First-principles data

With r²SCAN, we obtain for an O atom (bonded to 2 In, 1 Ga and 1 Zn; to 1 In, 1 Ga and 1 Zn without the defect; 2.61 Å from the defect) at an O vacancy holding one H (charge +1; as H on metal; the missing O was bonded to 2 In and 1 Zn; nearest metals In at 2.1 Å, In at 2.1 Å, Zn at 2.3 Å, Ga at 2.9 Å and Zn at 3.1 Å) in amorphous InGaZnO4 (remark: not checked against measurements; a learned potential made the glass; the structure isn't a minimum in HSE06; without the cell's charged background, about 0.2 eV higher per unit of positive charge; with the core hole its sign may differ) an initial-state O 1s binding-energy shift (relative to its element's mean in the defect-free film) of 0.55 eV and an initial-state O 1s binding-energy shift (relative to the same atom without the defect) of 0.50 eV.